Computed values

According to revTPSS, CsPbIBr₂ (cesium lead iodide dibromide) in Cmc2₁ (remark: doubtful: it includes the strain energy of another functional's geometry) has a formation energy of -1.31 eV per atom.
At the PET-OMat-S (machine-learned potential) level, LiMnIrO6 in P-31c shows a shear modulus (Hill average) of 30.71 GPa, a Young's modulus (Hill average) of 78.15 GPa, a highest zone-centre vibration of the computed cell of 657.7 cm⁻¹, an energy relative to the P312 order of 0.033 meV/atom, a Poisson's ratio (Hill average) of 0.272 and a longitudinal speed of sound in a polycrystal of 4.128 km/s.
At the evGW0@PBEsol level, ordered Mg₀.₅Cd₀.₅Se₀.₅Te₀.₅ in R3m (-1% isotropic strain within the (10-10) plane) shows a calculated smallest direct gap of 1.938 eV.
According to rVV10, C₅H₁₀N₂Te₂ in C2/c has a lowest optical phonon at the zone centre (negative if imaginary) of 21.27 cm⁻¹.